Simulation summary

## Al$_{5}$Rh$_{4}$Ti [P4/mmm]
OFR2 results
calculated band gap E$_{g}$: 0.00 eV

## SnV [P6/mmm], (10$\bar{1}$0) slab, 12.5 Å thick layer
LDA results
calculated band gap E$_{g}$: 0.00 eV

## BiAgSr$_{2}$ [Fm$\bar{3}$m], (110) slab, 5.6 Å thick layer
HSE06 results
calculated band gap E$_{g}$: 0.26 eV

## NiFe$_{3}$Mn [I4mm], (110) slab, 7.9 Å thick layer
HSE06 results
calculated band gap E$_{g}$: 0.00 eV

## Sn$_{2}$GeSi [P2$_{1}$/m], (001) slab, film thickness: 20.9 Å, termination: H
TASK results
calculated band gap E$_{g}$: 0.73 eV

## AuPdBa$_{4}$ [C2/c], (001) slab, 12.7 Å thick layer
HISS results
calculated band gap E$_{g}$: 0.00 eV

## AlInAsSb [P3m1], (11$\bar{2}$0) slab, 4.3 Å thick layer
WC results
calculated band gap E$_{g}$: 1.66 eV

## Cu$_{2}$LaSi$_{2}$ [Fmmm]
HSE06 results
calculated band gap E$_{g}$: 0.00 eV
expt.: Cu2LaSi2 (ThCr2Si2 type, I4/mmm): band gap 0 eV (a metal, no gap)

## KCsI$_{2}$O$_{6}$ [Pm]
evGW0@r²SCAN results
calculated band gap E$_{g}$: 4.95 eV

## CuMgP [P6$_{3}$mc], (11$\bar{2}$0) slab, 7.9 Å thick layer
r²SCAN+rVV10 results
calculated band gap E$_{g}$: 1.33 eV

## K2HgSnSe4 [I-42m], (001) surface, 10.4 Å film
HSE06 results
calculated band gap E$_{g}$: 0.62 eV
expt.: bulk K2HgSnSe4 (tetragonal): band gap 2.01 eV

## CrV [Cmmm], (010) slab, 8.3 Å thick layer
r2SCAN results
calculated band gap E$_{g}$: 0.00 eV